At the r2SCAN+rVV10//rev-vdW-DF2 level, the dissociation step *CH2NH → *CH2 + *NH on the (10-15) facet of Ru (remark: not checked against measurements) shows a ΔE_rxn (species adsorbed separately) of -0.48 eV. According to RPBE//rev-vdW-DF2, H atom transfer from adsorbed CNH to the Si-terminated C54-TiSi2(111) surface, leaving CN* (remark: not checked against measurements; the surface itself rearranges) has a ΔE_rxn (species adsorbed separately) of 0.03 eV. According to rev-vdW-DF2, the elementary step cyclo[CH(SiI2)CHCHCHCH]* → cyclo[CH(SiI)CHCHCHCH]* + I* over Si-terminated PtSi(011) (lattice parameters b < a < c) (remark: not checked against measurements) has a ΔE_rxn (species adsorbed separately) of -0.30 eV. According to ωB97M-V//r2SCAN+rVV10, the reaction O-H* + HfCl4 → O-HfCl3* + HCl at a full inhibitor layer of trimethoxy(propyl)silane (bound by Si(nPr)(OMe)3 + H* → SiC5H13O2* + CH4O; 2.8 per nm²), less one molecule per cell, on a-SiO2 with an OH site density of 4.1 sites/nm² (surface cell area 1.45 nm²) (remark: not checked against measurements; one patch of a glass that a learned potential made; the separated products may be too high; the slab has a lower form) has a ΔE_rxn (separated reactants → separated products) of -0.95 eV. At the rev-vdW-DF2 level, the dissociation step *CCHCHCHCCHC → *CCHCHCHC + *CHC on the (111) facet of Ir (remark: not checked against measurements) shows a ΔE_rxn (species adsorbed separately) of 0.33 eV. According to rev-vdW-DF2, CH3C(CH)OH* → CH2C(CH)OH* + H* on Ni(111) (remark: not checked against measurements) has a ΔE_rxn (species adsorbed separately) of -0.13 eV. At the RPBE//rev-vdW-DF2 level, the reaction MoCpN(CO)* → MoN(CO)* + (Cp)* on Mo(110) (remark: this method puts whole depositions too far uphill) shows a ΔE_rxn (species adsorbed separately) of 0.67 eV. According to rev-vdW-DF2, C–H scission of CpH* to (Cp)* and H* over the NiSi(111) facet terminated by nickel and silicon (remark: not checked against measurements) has a ΔE_rxn (species adsorbed separately) of -0.35 eV. At the rev-vdW-DF2 level, NH2* + O* → NH* + OH* over the Al-terminated γ-TiAl (110) surface (remark: not checked against measurements) shows a ΔE_rxn (species adsorbed separately) of 0.72 eV. At the optB88-vdW//rev-vdW-DF2 level, scission of surface-bound CH3N(CH)CH2CN(CH)CH3 into surface-bound CH3N(CH)CCH2 and CH3NCH on the Al/Co termination of CoAl(110) (remark: not checked against measurements) shows a ΔE_rxn (species adsorbed separately) of -0.99 eV. According to optB88-vdW//r2SCAN+rVV10, the reaction OH* + Hacac → acac* + H2O (Hacac = acetylacetone (enol)) on TiN(111), with a full layer of O in the places of the next N, and H on one O in three (0.93 nm² cell) (remark: not checked against measurements) has a reaction energy from the separated reactants to the adsorbed products of -0.16 eV, a ΔE_rxn (separated reactants → separated products) of 0.66 eV and a by-product desorption energy of 0.82 eV. At the r2SCAN+rVV10 level, the reaction [C4H9O3P]H* + Hf(MeCp)2Me(OMe) → [C4H9O3P]Hf(MeCp)2(OMe)* + CH4 (Hf(MeCp)2Me(OMe) = methoxo(methyl)bis(methylcyclopentadienyl)hafnium) at a full inhibitor layer of butylphosphonic acid (bound by BuPO3H2 + OH* → PC4H10O3* + H2O; 3.3 per nm²), less one molecule per cell, on a-HfO2 with an OH site density of 6.7 sites/nm² (surface cell area 1.19 nm²) (remark: not checked against measurements; one patch of a glass that a learned potential made) shows a reaction energy from the separated reactants to the adsorbed products of -2.31 eV and a ΔE_rxn (separated reactants → separated products) of -2.09 eV. According to rev-vdW-DF2, the elementary step Mo(NH3)(CO)2* → Mo(NH2)(CO)2* + H* on β-Mo2N(001) (Mo/N termination) (remark: this method puts whole depositions too far uphill; the surface itself rearranges) has a ΔE_rxn (species adsorbed separately) of -0.45 eV. According to rev-vdW-DF2, the reaction AlCpI2* → AlI2* + (Cp)* on Al/Sc-terminated Al3Sc(111) (remark: this method puts whole depositions too far uphill) has a ΔE_rxn (species adsorbed separately) of -0.46 eV. At the optB88-vdW//rev-vdW-DF2 level, *CHCHCHCHC → *CCHCHCHC + *H on theta-CuAl2(001) (Al-terminated) (remark: not checked against measurements) shows a ΔE_rxn (species adsorbed separately) of 0.10 eV. According to r2SCAN+rVV10//rev-vdW-DF2, the reaction Sc(acac)2* + H* → Sc(acac)* + Hacac* on Sc/Si-terminated ScSi(010) (axes c < a < b) (Hacac: acetylacetone (enol), acac: acetylacetonate) (remark: this method puts whole depositions too far uphill; the program warned about an electronic state) has a ΔE_rxn (species adsorbed separately) of 2.65 eV.